DFT results

We ran DFT (r2SCAN) on Sc2ZrZn2 (P4/mbm) and found that its quadrupole coupling size (Zr) is 34.8 MHz, its highest NQR line (Zr) is 10.4 MHz, its field gradient Vzz (Zn) is 6.73 ×10²¹ V/m², its field gradient's asymmetry (Zn) is 0.11, its quadrupole coupling size (Zn) is 19.9 MHz and its highest NQR line (Zn) is 5.94 MHz.
When ilmenite-type MnVO3 (P-1) is calculated with hybrid DFT (HSE06), the sizes of the largest moments within atomic spheres (Mn) is 4.10 μB and the sizes of the largest moments within atomic spheres (V) is 0.78 μB.